## Cs2NiO2 in I4/mmm
r2SCAN+U+rVV10 results
formation enthalpy: -1.26 eV atom⁻¹

## FrOsCl6 in C2/c
r2SCAN+rVV10 results
formation enthalpy: -1.18 eV atom⁻¹

## BaF₆Mn in Fm3̄m
r2SCAN+U results
formation enthalpy: -3.20 eV atom⁻¹

## Ni₄SiZn in C2/m
DFT (r2SCAN) results
formation enthalpy: -0.28 eV atom⁻¹

## InTi3Te6 in P21/m
r2SCAN+rVV10 results
formation enthalpy: -0.69 eV atom⁻¹

## CuPdPtRh in P4mm
DFT (r2SCAN) results
formation enthalpy: -0.05 eV atom⁻¹

## Cl₆KRuTl in C2
r2SCAN+rVV10 results
formation enthalpy: -1.21 eV atom⁻¹

## Hf₈Pd₃Zn in P4/mmm
DFT (r2SCAN) results
formation enthalpy: -0.44 eV atom⁻¹

## Cu₂Pd₂Pt₃ in C2/m
DFT (r2SCAN) results
formation enthalpy: -0.06 eV atom⁻¹

## Ba₂Cl₄Cu₄O₁₁Te₄ in P1̄
r2SCAN+U results
formation enthalpy: -1.50 eV atom⁻¹

## magnesium orthotellurate (Mg₃TeO₆) in P2₁/c
DFT (r2SCAN) results
formation enthalpy: -2.29 eV atom⁻¹

## ClIn₄KS₅ in P2₁/m
DFT (r2SCAN) results
formation enthalpy: -1.02 eV atom⁻¹

## Al₂I₈InRb in P3̄
r2SCAN+rVV10 results
formation enthalpy: -0.89 eV atom⁻¹

## AlNSBr3 in P21/c
r2SCAN+rVV10 results
formation enthalpy: -0.69 eV atom⁻¹

## La3Mg3PdAu2 in P-62m
DFT (r2SCAN) results
formation enthalpy: -0.68 eV atom⁻¹

## AgF₄Rb in I4/mcm
DFT (r2SCAN) results
formation enthalpy: -1.91 eV atom⁻¹

## Ag₂Ba₄Zn in I4/mmm
DFT (r2SCAN) results
formation enthalpy: -0.15 eV atom⁻¹

## CaMgGa2 in Fm-3m
DFT (r2SCAN) results
formation enthalpy: -0.33 eV atom⁻¹

## C₈H₁₄O₁₀S₂ in P2₁
r2SCAN+rVV10 results
formation enthalpy: -0.62 eV atom⁻¹

## C₉H₁₀NO₉Sm in P1̄
r2SCAN+rVV10 results
formation enthalpy: -0.97 eV atom⁻¹

## C₁₇H₁₆N₂S in P1̄
r2SCAN+rVV10 results
formation enthalpy: 0.03 eV atom⁻¹

## AlY₅ in P4/mmm
DFT (r2SCAN) results
formation enthalpy: -0.12 eV atom⁻¹

## Ga₄LaSr in Immm
DFT (r2SCAN) results
formation enthalpy: -0.70 eV atom⁻¹

## Fe₂Pd₆Zn in Fmmm
DFT (r2SCAN) results
formation enthalpy: -0.25 eV atom⁻¹